Calculated properties

* interstitial O near the interface of orthorhombic HfO2(100) on amorphous SiO2, 1.3 Å into the amorphous SiO2 from interface 1, bonded to 1 O + 1 Si at charge 0, bonded to 1 Hf + 1 Si at charge -2: DFT-HSE06 (remark: one site in one model; this method missed its lab check) U_eff (q = -1) -1.27 eV
* N_O in amorphous Ga-Zn oxide (Ga:Zn = 1:5), O site, original bond lengths 1.82 Å (Ga) and 1.96, 2.02, 2.38 Å (Zn): HSE06 (relaxed in HSE06) (remark: a learned potential made the glass; not checked against measurements, and a related check on crystals missed; one site in one model) effective electron–electron correlation energy U 0.27 eV
* O-O dimer formed by self-trapped holes (peroxide, defect charge +2) in an amorphous oxide with cation ratio In:Ga:Zn = 3:2:1, on atoms no more than a few Å from an O site at the VB top that originally had Zn–O bonds of 1.89 and 1.95 Å and one In–O bond of 2.00 Å: DD-PBE0 (remark: a learned potential made the glass; not checked against measurements, and a related check on crystals missed; a single hole may be bound too weakly; one site in one model; a lower form of another sort isn't counted) effective electron–electron correlation energy U -0.95 eV
* interstitial C defect in the near-interface region of a SiO<sub>2</sub>/4H-SiC(11-20) stack, in SiO<sub>2</sub> (amorphous), d = 2.2 Å from interface 1, bonded neighbours 1 O + 1 Si and 1 O + 2 Si in charge states +2 and -2, respectively: TASK (remark: one site in one model; includes a wider rearrangement of the stack; the defect moves or rebonds away from this site; the same calculation in HSE06 missed its lab check) U_eff (q = +1) 0.98 eV
* a Si vacancy near the interface of SiO2 on Si(001) under 1.5% biaxial tension, 7.6 Å into the Si from interface 1, at a site bonded to 4 Si: TASK (remark: one site in one model; the defect moves or rebonds away from this site; the same calculation in HSE06 missed its lab check) U_eff (q = -1) 0.42 eV
* N_O in amorphous In-Ga oxide (In:Ga = 1:1), at the position of a host O atom formerly bound to Ga (1.85 Å), Ga (1.88 Å) and Ga (2.04 Å): DD-PBE0 (remark: a learned potential made the glass; not checked against measurements, and a related check on crystals missed; a single hole may be bound too weakly; one site in one model) effective electron–electron correlation energy U -0.55 eV
* N occupying the oxygen site in amorphous 5:1:6 In-Ga-Zn oxide, on a fourfold-coordinated O site with Zn (1.94, 1.97, 2.03 Å) and In (2.10 Å) neighbors in the pristine host: DFT-HSE06 (remark: a learned potential made the glass; not checked against measurements, and a related check on crystals missed; a single hole may be bound too weakly; one site in one model) effective electron–electron correlation energy U -0.05 eV
* interstitial O in amorphous In-Zn oxide (In:Zn = 5:1), at a site where it rests at charge 0 as a peroxide ion, with O bonded to In at 2.19 Å, In at 2.26 Å, In at 2.37 Å, and O bonded to In at 2.18 Å, Zn at 2.20 Å, In at 2.23 Å: DFT-HSE06 (remark: a learned potential made the glass; not checked against measurements, and a related check on crystals missed; a single hole may be bound too weakly; one site in one model; a lower form of another sort isn't counted) effective electron–electron correlation energy U -0.84 eV
* O_i in a-In-Zn-O (In:Zn = 1:5), at a site where it rests at charge 0 as a peroxide ion, with O bonded to Zn at 1.96 Å, Zn at 2.01 Å, Zn at 2.17 Å, and O bonded to Zn at 2.05 Å, In at 2.20 Å: DFT-r2SCAN (remark: a learned potential made the glass; not checked against measurements, and a related check on crystals missed; a single hole may be bound too weakly; one site in one model; a lower form of another sort isn't counted) effective electron–electron correlation energy U -0.22 eV
* near-interface Si dangling bond with Si-Ge, Si-O and Si-Si back bonds in the stack of SiO<sub>2</sub> on Si<sub>0.5</sub>Ge<sub>0.5</sub>(001) biaxially strained to match Si, located in Si<sub>0.5</sub>Ge<sub>0.5</sub>, interface 2 at a distance of 0.7 Å: TASK (remark: one site in one model; the same calculation in HSE06 failed its lab check on Si and SiC) U_eff (q = 0) 0.98 eV
* (O<sub>2</sub>)_i in amorphous In–Ga–Zn–O (In:Ga:Zn = 1:4:1), adjacent to a void, where the charge 0 state is a triplet O<sub>2</sub> molecule with no metal bound to either O: DD-PBE0 (remark: a learned potential made the glass; not checked against measurements, and a related check on crystals missed; one site in one model) effective electron–electron correlation energy U -0.03 eV
* Ga vacancy near the interface of Al2O3 on GaN(0001), GaN (0001) Ga-face against Al<sub>2</sub>O<sub>3</sub>, interface 1, 0.8 Å into GaN, site bonded to 3 N + 1 O: TASK (remark: one site in one model; the defect moves or rebonds away from this site; includes a wider rearrangement of the stack; not converged with the cell's size; the same calculation in HSE06 missed its lab check) U_eff (q = +3) 1.54 eV, U_eff (q = +2) 0.25 eV